At the harmonic transition-state theory on rev-vdW-DF2 level, the elementary step RuH2(PF3)3* + * → RuH2(PF3)2* + PF3* on Ru(0001) (remark: this method missed its lab check on barriers; an earlier saddle may be higher) shows a log10(kf/s⁻¹) at 200 °C of 10.8, a log10(kf/s⁻¹) at 300 °C of 11.1 and a log10(kf/s⁻¹) at 400 °C of 11.4.
According to r2SCAN+rVV10, (2,4-dimethylpentadienyl)(ethylcyclopentadienyl)ruthenium adsorbed on amorphous Si3N4 with 4.3 NH2 and 4.3 NH per nm² (molecularly adsorbed at 0.86 per nm²) (remark: one small patch, and a learned potential made the glass; the surface is metastable, as it has a lower form) has an E_def,surf of 0.06 eV, a deformation energy of the adsorbate of 0.04 eV, an interaction term of the adsorption energy, with adsorbate and surface in their deformed geometries of -1.02 eV and a nonlocal correlation contribution to the adsorption energy (dispersion) of -0.67 eV.
At the DFT-r2SCAN level, a P_Hf center in baddeleyite-type hafnium oxide (net magnetization 0 μB (q = +1), 1 μB (q = 0), metastable geometry for q = 0) (remark: one charge is never the lowest (negative U); such values missed their lab check) shows a Franck–Condon energy EFC in final charge state +1, from the ground-state geometry of initial charge state 0 of 1.17 eV, a mean number of phonons emitted (Huang–Rhys factor) on relaxing in charge state +1 from the charge 0 geometry of 37, an effective mode energy in charge state +1, one-dimensional +1/0 configuration coordinate of 26 meV and an effective mode energy in charge state 0, one-dimensional +1/0 configuration coordinate of 23 meV.
According to r2SCAN+rVV10, the reaction Zn(SCH3)* + CH3SH(g) → Zn(SCH3)2* + H* (on O) at a top Zn atom (originally bonded to 3 O) on clean (10-10) facet of wurtzite-structure ZnO (surface unit cell of 1.34 nm²) (remark: not checked against measurements; a state may be metastable) has an energy of reaction for ligand uptake of -1.82 eV.
According to optB88-vdW//rev-vdW-DF2, the reaction Ti(N(CH3)2)2(NH2)* + H* → Ti(N(CH3)2)(NH2)* + HN(CH3)2* on N/Ti-terminated TiN(100) (remark: the same calculation in rev-vdW-DF2 missed its lab check; the saddle is only one stage's, and another may be higher; DFT didn't follow the whole path) has a transition-state energy relative to the separately adsorbed reactants of 1.43 eV.
At the transition-state theory on rev-vdW-DF2//r2SCAN+rVV10 level, PH3 adsorbed on H–Si(110) (every top-layer Si singly H-terminated) (1.25 nm² supercell, gas pressure 10 Pa) (remark: not checked against measurements) shows a log10 of the fractional coverage of physisorbed or chemisorbed intact molecules in equilibrium with the gas at 250 °C, not counting reactions of -8.4.
At the DD-r2SCAN level, a Ni_Ga center in monoclinic gallium oxide (energetically preferred configuration in each charge state) (remark: not checked against measurements) shows an Ω_rel for q = -1 with EF at the valence-band maximum of 2.7 Å^3 and a relaxation volume for q = -1, EF at the CBM of -4.5 Å^3.
According to rev-vdW-DF2, *Nb(CH3)3Cl2 + *SiI3 → *Nb(CH3)3Cl + *SiClI3 on Si-terminated NbSi2(10-12) (remark: this method missed its lab check; only an estimate, as no saddle converged) has a transition-state energy relative to the separately adsorbed reactants of 1.34 eV.
According to DFT-HSE06, a Re_Zr center in monoclinic zirconia in P21/c (atoms exchanged with reservoirs of the pure elements) (remark: a hybrid suits this metal reservoir poorly; not checked against measurements) has a defect formation enthalpy with the Fermi energy at midgap of 7.29 eV, a most stable charge state with the Fermi level at midgap of 1 e, an E_form at the VBM (q = +3) of 1.16 eV, an E_form at the VBM (q = +2) of 2.64 eV, an E_form at the VBM (q = +1) of 4.66 eV and an E_form at the VBM (q = 0) of 7.63 eV.
According to rev-vdW-DF2//r2SCAN+rVV10, MoOCl4 adsorbed on a full inhibitor layer of (dimethylamino)trimethylsilane (bound by SiMe3(NMe2) + H* → SiC3H9* + C2H7N; 2.8 per nm²) on amorphous SiO2 surface with an OH density of 4.1 nm⁻² (1.45 nm² surface unit cell) (remark: not checked against measurements; one patch of a glass that a learned potential made; the slab has a lower form) has a molecular adsorption energy, E(surface + molecule) − E(surface) − E(molecule) of -0.45 eV.
According to HSE06 ΔSCF, a Ga atom (bonded to 4 As at 2.46 Å; 6.4 Å into the Al0.25Ga0.75As from the interface) in a stack of Al0.25Ga0.75As grown pseudomorphically on GaAs(001) (remark: atoms' shifts narrowly missed their lab check; one small model of the interface; the alloy is an ordered stand-in; includes this model's interface dipole) has a Ga 2p chemical shift from the average binding energy in the bulk-like region of the GaAs of 0.04 eV.
At the r2SCAN + spin-orbit coupling level, hexagonal Lu5Tl3 in P63/mcm (DFT-r2SCAN optimised crystal structure) shows a G/A (ballistic) across (0001) of 0.225 ×10¹⁵ S/m², a G/A (ballistic) across (10-10) of 0.202 ×10¹⁵ S/m², a G/A (ballistic) across (11-20) of 0.204 ×10¹⁵ S/m² and a G/A (ballistic) across (10-11) of 0.223 ×10¹⁵ S/m².
According to transition-state theory on rev-vdW-DF2//r2SCAN+rVV10, the reaction Ru(tmm)(CO)3 → Ru(tmm)(CO)2* + CO* (Ru(tmm)(CO)3 = tricarbonyl(trimethylenemethane)ruthenium) at a full inhibitor layer of butanethiol (bound by BuSH → C4H9S* + H*; 5.1 per nm²), less one molecule per cell, on bare C54-TiSi2(001) (1.57 nm² cell, gas at 10 Pa) (remark: not checked against measurements; from a constrained structure, not a true saddle; the slab has a lower form; with estimated vibrations) has a log10(k/s⁻¹) from the adsorbed state at 250 °C of -2.2.
At the DFT (LDA) level, wurtzite AlN with Mg on 8.33% of the cation sites and Hf on 8.33% of the cation sites ((0001) film at 0% biaxial strain, one quasi-random Al40Mg4Hf4N48 cell, single domain) (remark: the same calculation in r2SCAN+rVV10 missed its lab check) shows an out-of-plane d33,f of a substrate-clamped film of 7.15 pm/V.
According to ωB97M-V//ωB97X-D3(BJ), gas-phase ligand exchange between WCl5 and Si2H6 to form WHCl4 and SiH3SiH2Cl has a transmission coefficient κ (Eckart tunneling, highest TS, 100 °C) of 1, a transmission coefficient κ (Eckart tunneling, highest TS, 200 °C) of 1, a transmission coefficient κ (Eckart tunneling, highest TS, 300 °C) of 1 and a transmission coefficient κ (Eckart tunneling, highest TS, 400 °C) of 1.
According to HISS, a regular Al-O bond near the interface of Al2O3 on Ge(001) (0.9 Å into the amorphous Al2O3 from interface 1, the upper (001) face of Ge against Al2O3, total charge 0, reaction: Al-O + H2 → Al-H + H-O) (remark: one path at one site in one model; not checked against measurements) has an Ea,fwd of 2.24 eV, an energy of the transition state relative to the final state of 0.10 eV and an EFS − EIS of 2.14 eV.